Computed values

The reaction Br* + H* → HBr(g) (recombinative desorption) at neighbouring atoms of two dimers in one row (Si-Br and Si-H) on hydrogen-passivated (2×1) reconstruction of the silicon (001) surface, outside the reaction site (in-plane supercell area 2.36 nm²) was studied in r2SCAN+rVV10 (remark: this method missed its lab check on barriers), where its activation energy barrier (Ea) equals 2.91 eV, its energy barrier of the reverse surface reaction, from adsorbed products equals 0.00 eV and its overall kinetic barrier for reaction and desorption (largest cumulative climb between any state and a later one) equals 3.23 eV.
Within ωB97M-V//r2SCAN+rVV10, the reaction tBuCOOH → O2CtBu* + H* (by O-H scission, opening one of the surface's Si-O bonds; tBuCOOH = pivalic acid) on amorphous SiO₂ with a methylated surface, used as a model of SiOCH, having 2.8 Si-CH₃ and 1.4 OH per square nanometer (in-plane cell area 1.45 nm²) (remark: r2SCAN+rVV10 missed its lab check on barriers; one patch of a glass that a learned potential made; the slab may have a lower form) is found to have an activation energy from the adsorbed state of 1.18 eV and an apparent barrier (transition state vs. separated reactants) of 0.26 eV.